First-principles data

t-phase ZrO2 (P42/nmc) with 6.25% Fe (cation-site basis) and 1.56% compensating O vacancies (O-site basis), zero stress, one Zr30Fe2O63 special quasirandom structure (SQS) by r2SCAN+rVV10 (remark: this method missed its lab check; the cell is held, and may deform if free) → mean static permittivity (at fixed strain) 49.7, lowest principal static permittivity (at fixed strain) 19.8, middle principal static permittivity (at fixed strain) 56.8, highest principal static permittivity (at fixed strain) 72.5
La-doped monoclinic Hf0.5Zr0.5O2 (P21/c) with La on 12.5% of cation sites and charge-compensating vacancies on 3.12% of O sites, in-plane cell vectors of the polar phase's (001) plane scaled by +2% biaxial strain, own orientation of lowest energy, one special quasi-random Hf14Zr14La4O62 cell by DFT-LDA (remark: not checked against measurements) → mean static permittivity (at fixed strain) 19.4, static permittivity normal to the film (at fixed strain, with its long axis in the film's plane and its twofold axis in the film's plane) 21.6, mean optical permittivity 5.04, lowest principal static permittivity (at fixed strain) 17.0, middle principal static permittivity (at fixed strain) 19.7, highest principal static permittivity (at fixed strain) 21.6
tetragonal (P42/nmc) HfO2 co-doped with 3.12 at.% In and 3.12 at.% Ta (cation basis), zero stress, one Hf30InTaO64 special quasirandom structure (SQS) by DFT-LDA (remark: the same calculation in r2SCAN+rVV10 missed its lab check; the cell is held, and may deform if free; linear only in small fields; functionals disagree widely) → mean static permittivity (at fixed strain) 83.2, lowest principal static permittivity (at fixed strain) 18.2, middle principal static permittivity (at fixed strain) 106.3, highest principal static permittivity (at fixed strain) 125.2
polar orthorhombic (Pca21) ZrO2 with Mg on 3.12% of the cation sites and compensating vacancies on 1.56% of the O sites, (111) thin film under +1% biaxial strain, one quasirandom Zr31MgO63 supercell by r²SCAN (remark: not checked against measurements) → mean static permittivity (at fixed strain) 27.0, static permittivity normal to the film (at fixed strain) 26.5, mean optical permittivity 4.95, static permittivity along the long axis a (at fixed strain) 22.0, static permittivity along b (at fixed strain) 29.0, static permittivity along the polar axis c (at fixed strain) 29.9
polar orthorhombic (Pca21) HfO2 with Si on 6.25% of the cation sites, (001) film at +1% biaxial strain, one quasi-random Hf30Si2O64 cell by DFT-LDA (remark: not checked against measurements) → mean static permittivity (at fixed strain) 23.8, static permittivity normal to the film (at fixed strain) 25.0, mean optical permittivity 5.04, static permittivity along the long axis a (at fixed strain) 19.1, static permittivity along b (at fixed strain) 27.3, static permittivity along the polar axis c (at fixed strain) 25.0
monoclinic ZrO2, space group P21/c, with Sc on 3.12% and Ta on 3.12% of cation sites, zero stress, one Zr30ScTaO64 special quasirandom structure (SQS) by r²SCAN → mean static permittivity (at fixed strain) 20.2, lowest principal static permittivity (at fixed strain) 16.6, middle principal static permittivity (at fixed strain) 21.2, highest principal static permittivity (at fixed strain) 22.9
O-deficient orthorhombic Pca2_1 ZrO2 with uncompensated vacancies on 4.69% of the O sites, variable-cell relaxation to zero stress, Zr32O61 supercell by DFT-LDA (remark: not checked against measurements) → mean static permittivity (at fixed strain) 24.5, mean optical permittivity 6.40, static permittivity along the long axis a (at fixed strain) 22.1, static permittivity along b (at fixed strain) 26.4, static permittivity along the polar axis c (at fixed strain) 25.2
polar orthorhombic (Pca21) HfO2 with Er on 6.25% of the cation sites and compensating vacancies on 1.56% of the O sites, (001) thin film under 0% biaxial strain, one quasirandom Hf30Er2O63 supercell by DFT-LDA (remark: not checked against measurements) → mean static permittivity (at fixed strain) 21.1, static permittivity normal to the film (at fixed strain) 21.6, mean optical permittivity 5.09, static permittivity along the long axis a (at fixed strain) 18.8, static permittivity along b (at fixed strain) 22.8, static permittivity along the polar axis c (at fixed strain) 21.6
polar orthorhombic (Pca21) Hf0.5Zr0.5O2 with Ga on 6.25% of the cation sites and compensating vacancies on 1.56% of the O sites, (111) thin film under +2% biaxial strain, one quasirandom Hf15Zr15Ga2O63 supercell by r²SCAN (remark: not checked against measurements) → mean static permittivity (at fixed strain) 31.6, static permittivity normal to the film (at fixed strain) 34.6, mean optical permittivity 4.78, static permittivity along the long axis a (at fixed strain) 21.0, static permittivity along b (at fixed strain) 31.7, static permittivity along the polar axis c (at fixed strain) 42.2
Ruddlesden–Popper (RP) compound Sr4Ti3O10, (001) film at +2% biaxial strain, space group Aea2, the ideal Ruddlesden-Popper cell's axes a ≤ b, single domain at 0 K and fixed strain by DFT-LDA (remark: the same calculation in r2SCAN+rVV10 missed its lab check; the cell is polar, so this may be a frozen ferroelectric's response) → mean static permittivity 80.0, static permittivity normal to the film 28.5, static permittivity along a 106, static permittivity along b 106, static permittivity along c 28.5
tetragonal ZrO2 (P42/nmc) whose cation sites are 6.25% Ga and 6.25% Sc and whose O sites are 3.12% vacant for charge compensation, zero stress, one Zr28Ga2Sc2O62 special quasirandom structure (SQS) by r²SCAN (remark: the same calculation in r2SCAN+rVV10 missed its lab check) → mean static permittivity (at fixed strain) 31.5, lowest principal static permittivity (at fixed strain) 26.8, middle principal static permittivity (at fixed strain) 32.3, highest principal static permittivity (at fixed strain) 35.3
rutile phase of TiO2, (001) film at 25% of the full misfit strain on RhO2, space group P42/mnm, ideal rutile axes with a ≤ b, single domain, T = 0 K, constant strain by GGA-PBEsol (remark: the same calculation in r2SCAN+rVV10 missed its lab check; functionals disagree over twofold along one direction; undoped rutile TiO2 comes out much too soft) → mean static permittivity 482, static permittivity normal to the film 820, static permittivity along a 313, static permittivity along b 313, static permittivity along c 820
monoclinic (P21/c) HfO2 with Y on 6.25% of the cation sites, compensating vacancies on 1.56% of the O sites and uncompensated vacancies on 3.12% of the O sites, stress-free, one quasi-random Hf30Y2O61 cell by GGA-PBEsol (remark: not checked against measurements) → mean static permittivity (at fixed strain) 18.6, mean optical permittivity 5.35, lowest principal static permittivity (at fixed strain) 15.6, middle principal static permittivity (at fixed strain) 19.3, highest principal static permittivity (at fixed strain) 20.8
polar orthorhombic (Pca2_1) HfO2, W on 6.25% of cation sites, compensating cation vacancies on 3.12% of cation sites, zero stress, one Hf29W2O64 special quasirandom structure (SQS) by r2SCAN+rVV10 → mean static permittivity (at fixed strain) 22.4, static permittivity along the long axis a (at fixed strain) 20.2, static permittivity along b (at fixed strain) 23.1, static permittivity along the polar axis c (at fixed strain) 23.9
anatase TiO2, (101) film at +1% biaxial strain, space group C2/m, the ideal anatase cell's axes, single domain at 0 K and fixed strain by GGA-PBEsol (remark: the same calculation in r2SCAN+rVV10 missed its lab check) → mean static permittivity 56.3, static permittivity normal to the film 53.4, static permittivity along a 58.7, static permittivity along b 80.1, static permittivity along c 30.2
perovskite-phase SrTiO3, (001) film clamped to the lattice of SrRuO3, space group Cc, pseudocubic axes a ≤ b, single domain at 0 K and fixed strain by GGA-PBEsol (remark: the same calculation in r2SCAN+rVV10 missed its lab check; functionals disagree over twofold along one direction; functionals disagree on how polar it is; the cell is polar, so this may be a frozen ferroelectric's response; its symmetry isn't settled; omits the quantum motion that keeps real SrTiO3 non-polar) → mean static permittivity 287, static permittivity normal to the film 257, static permittivity along a 300, static permittivity along b 303, static permittivity along c 257
P42/nmc tetragonal ZrO2 containing 12.5% titanium on the metal sites, in-plane cell vectors of the polar phase's (001) plane scaled by +2% biaxial strain, own orientation of lowest energy, one special quasi-random Zr28Ti4O64 cell by GGA-PBEsol (remark: the same calculation in r2SCAN+rVV10 missed its lab check; the tetragonal cell is distorted, and is tetragonal only on average) → mean static permittivity (at fixed strain) 39.3, static permittivity normal to the film (at fixed strain, with its fourfold axis in the film's plane) 45.0, lowest principal static permittivity (at fixed strain) 20.2, middle principal static permittivity (at fixed strain) 42.5, highest principal static permittivity (at fixed strain) 55.1
Ca-doped anatase TiO2 with 1 Ca substituting for Ti and 1 oxygen vacancy per 16 formula units, lowest arrangement found, stress-free, space group Pm, the ideal anatase cell's axes a ≤ b, single domain at 0 K and fixed strain by r2SCAN+rVV10 with PBEsol's Born charges and ε∞ (remark: this method missed its lab check; functionals give different space groups; the cell is polar, so this may be a frozen ferroelectric's response) → mean static permittivity 44.1, static permittivity along a 54.3, static permittivity along b 53.4, static permittivity along c 24.6
tetragonal (P42/nmc) HfO2 with Y on 6.25% of the cation sites and Ta on 6.25% of the cation sites, stress-free, one quasi-random Hf28Y2Ta2O64 cell by DFT-LDA (remark: the same calculation in r2SCAN+rVV10 missed its lab check; functionals disagree widely; the atoms moved further after the cell was relaxed, which leaves some stress) → mean static permittivity (at fixed strain) 84.2, lowest principal static permittivity (at fixed strain) 21.6, middle principal static permittivity (at fixed strain) 54.9, highest principal static permittivity (at fixed strain) 176.1
polar orthorhombic (Pca21) ZrO2, (011)-oriented film, +1% biaxial strain by r²SCAN (remark: not checked against measurements) → mean static permittivity (at fixed strain) 26.9, static permittivity normal to the film (at fixed strain) 28.8, mean optical permittivity 5.03, static permittivity along the long axis a (at fixed strain) 22.5, static permittivity along b (at fixed strain) 29.1, static permittivity along the polar axis c (at fixed strain) 29.2
Sm-doped monoclinic ZrO2 (P21/c) with Sm on 6.25% of cation sites and charge-compensating vacancies on 1.56% of O sites, zero stress, one Zr30Sm2O63 special quasirandom structure (SQS) by r2SCAN+rVV10 → mean static permittivity (at fixed strain) 19.6, lowest principal static permittivity (at fixed strain) 16.5, middle principal static permittivity (at fixed strain) 20.3, highest principal static permittivity (at fixed strain) 22.0
monoclinic (P21/c) HfO2 with Ga on 18.8% of the cation sites and compensating vacancies on 4.69% of the O sites, stress-free, one quasi-random Hf26Ga6O61 cell by HSE → mean static permittivity (at fixed strain) 16.3, lowest principal static permittivity (at fixed strain) 14.8, middle principal static permittivity (at fixed strain) 16.8, highest principal static permittivity (at fixed strain) 17.4
tetragonal (P42/nmc) ZrO2 with Ge on 25% of the cation sites, stress-free, one quasi-random Zr24Ge8O64 cell by r2SCAN+rVV10 (remark: this method missed its lab check; the tetragonal cell is distorted, and is tetragonal only on average) → mean static permittivity (at fixed strain) 30.2, lowest principal static permittivity (at fixed strain) 18.0, middle principal static permittivity (at fixed strain) 34.2, highest principal static permittivity (at fixed strain) 38.4
t-phase Hf0.5Zr0.5O2 (P42/nmc) with 9.38% Mg (cation-site basis) and 4.69% compensating O vacancies (O-site basis), zero stress, one Zr15Hf14Mg3O61 special quasirandom structure (SQS) by DFT-LDA (remark: the same calculation in r2SCAN+rVV10 missed its lab check) → mean static permittivity (at fixed strain) 31.7, lowest principal static permittivity (at fixed strain) 21.0, middle principal static permittivity (at fixed strain) 35.9, highest principal static permittivity (at fixed strain) 38.3
t-phase ZrO2 (P42/nmc) with 6.25% Al (cation-site basis) and 1.56% compensating O vacancies (O-site basis), in-plane cell vectors of the polar phase's (001) plane scaled by 0% biaxial strain, own orientation of lowest energy, one special quasi-random Zr30Al2O63 cell by DFT-LDA (remark: the same calculation in r2SCAN+rVV10 missed its lab check) → mean static permittivity (at fixed strain) 37.6, static permittivity normal to the film (at fixed strain, with its fourfold axis in the film's plane) 45.7, lowest principal static permittivity (at fixed strain) 20.1, middle principal static permittivity (at fixed strain) 45.8, highest principal static permittivity (at fixed strain) 46.8
Ce-doped m-HfO2 (P21/c), 6.25 cat% Ce, in-plane cell vectors of the polar phase's (001) plane scaled by +1% biaxial strain, own orientation of lowest energy, one special quasi-random Hf30Ce2O64 cell by r²SCAN (remark: not checked against measurements) → mean static permittivity (at fixed strain) 19.3, static permittivity normal to the film (at fixed strain, with its long axis along the film's normal and its twofold axis in the film's plane) 16.2, mean optical permittivity 4.71, lowest principal static permittivity (at fixed strain) 15.9, middle principal static permittivity (at fixed strain) 20.8, highest principal static permittivity (at fixed strain) 21.2
anatase TiO2 co-doped with 1 Lu substituting for Ti and 1 interstitial H per 8 formula units, most stable configuration found, fully relaxed cell, monoclinic Cm, parent anatase axes with a ≤ b, monodomain, constant strain, T = 0 K by DFT-LDA (remark: the same calculation in r2SCAN+rVV10 missed its lab check) → mean static permittivity 40.3, static permittivity along a 40.6, static permittivity along b 57.5, static permittivity along c 23.0
anatase TiO2 supercell of 8 formula units with 2 La and 1 Mo substituting for Ti, space group P1, lowest-energy configuration sampled, fully relaxed at zero pressure, a ≤ b in the parent anatase frame, single domain, strain held fixed, 0 K by GGA-PBEsol (remark: the same calculation in r2SCAN+rVV10 missed its lab check; the anatase cell is probably only metastable; the anatase cell is partly reconstructed; the cell is polar, so this may be a frozen ferroelectric's response) → mean static permittivity 30.9, static permittivity along a 45.1, static permittivity along b 29.9, static permittivity along c 17.7
polar orthorhombic (Pca21) ZrO2 with La on 6.25% of the cation sites and compensating vacancies on 1.56% of the O sites, (111) film at 0% biaxial strain, one quasi-random Zr30La2O63 cell by GGA-PBEsol (remark: not checked against measurements) → mean static permittivity (at fixed strain) 27.6, static permittivity normal to the film (at fixed strain) 27.8, mean optical permittivity 5.46, static permittivity along the long axis a (at fixed strain) 23.6, static permittivity along b (at fixed strain) 29.3, static permittivity along the polar axis c (at fixed strain) 29.9
(110)-oriented TiO2/ZrO2 superlattice in the rutile structure, 3 and 1 cation planes in turn, stress-free, space group Pm, the ideal rutile cell's axes a ≤ b, single domain at 0 K and fixed strain by r2SCAN+rVV10 with PBEsol's Born charges and ε∞ (remark: this method missed its lab check; the rutile cell can't hold a distortion that may lower it; functionals give different space groups; the cell is polar, so this may be a frozen ferroelectric's response; undoped rutile TiO2 comes out much too soft) → mean static permittivity 105, static permittivity normal to the layers 107, static permittivity along a 69.7, static permittivity along b 69.7, static permittivity along c 174
Pca21-phase HfO2 in which Si fills adjacent cation planes normal to a in turn, on 12.5% of the cation sites, variable-cell relaxation to zero stress, Hf28Si4O64 supercell by r2SCAN+rVV10 → mean static permittivity (at fixed strain) 21.8, static permittivity along the long axis a (at fixed strain) 18.1, static permittivity along b (at fixed strain) 22.8, static permittivity along the polar axis c (at fixed strain) 24.4
polar orthorhombic (Pca21) Hf0.5Zr0.5O2 with Tm on 18.8% of the cation sites and compensating vacancies on 4.69% of the O sites, zero stress, one Hf13Zr13Tm6O61 special quasirandom structure (SQS) by r²SCAN (remark: the polar phase is strongly distorted) → mean static permittivity (at fixed strain) 24.8, static permittivity along the long axis a (at fixed strain) 21.4, static permittivity along b (at fixed strain) 24.9, static permittivity along the polar axis c (at fixed strain) 28.1